monoclinic Ge$_{5}$Se$_{5}$Sn$_{3}$Te$_{3}$ [Pm, monoclinic]
functional: OFR2
calculated widest gap near the Fermi level: 0.674 eV
calculated gap between filled and empty levels: 0.674 eV

monoclinic Fe-Co-Pt compound FeCo$_{3}$Pt [P2$_{1}$/m, monoclinic], (010)-oriented surface, d$_{slab}$ = 3.6 Å
functional: GGA-PBEsol
net magnetic moment: 1.74 μB/atom

VMo2 [C2/m], (001) surface, 13.1 Å film
functional: r²SCAN+rVV10
density of states within about 0.2 eV of the Fermi level: 0.664 states/eV per atom

orthorhombic Sr-Cu-Zn-Sn compound Sr$_{2}$Cu$_{3}$ZnSn$_{4}$ [C222, orthorhombic], point defect $\mathrm{In_{Sn}}$ (site 1 of 3), 1 in every 12 substituted
functional: HSE
density of states within about 0.4 eV of the Fermi level: 0.299 states/eV per atom